Calculated properties

With r2SCAN, we obtain for Sn$_{2}$Pb$_{3}$Se$_{2}$Te$_{3}$ [R3m, no. 160] (-2.4% uniaxial strain along [1-100]) a computed band gap of 0.2 eV.
Calculations on TaNb$_{2}$C [P6$_{3}$/mmc, no. 194] with HSE06 yield a computed band gap of 0.0 eV.
With PBE0, we obtain for Mg$_{5}$S$_{2}$SeTe$_{2}$ [R3m, no. 160] a computed band gap of 3.0 eV.
Calculations on Ca$_{2}$Rh$_{3}$Ni [R$\bar{3}$m, no. 166] with r2SCAN+rVV10 yield a formation energy from the elements of -0.4 eV/atom.
Calculations on Ba$_{3}$GeS$_{4}$O [R3m, no. 160] with r2SCAN+D3(BJ) (remark: doubtful: it includes the strain energy of another functional's geometry) yield a mixing enthalpy with respect to P$\bar{4}$3m Ba$_{3}$GeO$_{5}$ and P$\bar{4}$3m Ba$_{3}$GeS$_{5}$ of -15.05 meV/atom.
With PBE0, we obtain for Ba$_{3}$Mg$_{2}$Cu$_{2}$As$_{4}$ [P$\bar{3}$m1, no. 164] a computed minimum vertical band gap of 1.895 eV.
With PET-OMAD-S (machine-learned potential), we obtain for Mg$_{2}$PI [R3m, no. 160] a formation energy from the elements of -0.8 eV/atom.
With r2SCAN, we obtain for KRb3Sr4Bi4 [I4mm] (+1.2% biaxial strain in the (001) plane) a lowest optical phonon frequency at Γ (imaginary shown as negative) of 21.49 cm^-1.
Calculations on Cu3N [Pm-3m] (+1.5% biaxial strain in the (001) plane) with r2SCAN yield a strain energy E$_{s}$ of 5.423 meV/atom and a mean biaxial stress (tension positive) of 4.113 GPa.
Calculations on Mg$_{3}$Cu$_{2}$In [P4/mmm, no. 123] with r2SCAN yield a ρ$_{0}$ × λ (∥ c) of 10.70 10⁻¹⁶ Ω m².
With LDA, we obtain for InGa$_{2}$Te$_{2}$ [R3m, no. 160] a formation energy from the elements of -0.2 eV/atom.
Calculations on cubic Sr$_{2}$Si with HSEsol yield a computed minimum vertical band gap of 0.732 eV.
With PBEsol, we obtain for InB$_{2}$NSb$_{2}$ [Cm, no. 8] a formation energy from the elements of 0.2 eV/atom.
With r2SCAN, we obtain for PdAu$_{2}$Zn$_{2}$ [R$\bar{3}$m, no. 166] (-1.5% biaxial strain in the (0001) plane) a volume per atom of 15 Å3/atom.
Calculations on CdSnTeO$_{6}$ [P312, no. 149] with LDA yield a volume per atom of 12 Å3/atom.
Calculations on Ca$_{2}$Mg$_{2}$AsS$_{2}$Cl [Imm2, no. 44] with HSE06 yield a conduction-band effective mass of 0.25 m0.